Cl diffusion along the Σ5 (001) twist grain boundary in fcc Cu was studied in PBEsol (remark: the same calculation in r2SCAN missed its lab check; may depend on the cell's width), where its chlorine interstitial or interstitialcy migration barrier in the [310] direction equals 0.49 eV and its chlorine interstitial or interstitialcy migration barrier in the [-130] direction equals 0.49 eV.

Cl diffusion along the coincidence interface of Cu(111) with Al-terminated wurtzite AlN(0001) (13:9 surface unit cells, twist angle 13.9°, in-plane strain in AlN of -2.2% and -2.2%) was studied in PBEsol (remark: the same calculation in r2SCAN missed its lab check; an idealized interface), where its chlorine interstitial or interstitialcy migration barrier in the [-101] direction equals 0.64 eV and its chlorine interstitial or interstitialcy migration barrier in the [1-21] direction equals 0.64 eV.